Calculations on a Ge-for-P substitution in cubic ordered Ga0.25Al0.75P (space group P-43m, no. 215) (alloy with an ordered atomic arrangement) with DFT (r2SCAN) yield a nearest-neighbor Ge-Ga distance (charge state 0) of 2.39 Å and a Δr(Ge) from the lattice site, q = 0 of 0.09 Å.